DFT results

crystal	symmetry	theory	E_f [eV atom⁻¹]
PrAlH6	R-3m, No. 166	r²SCAN	-0.37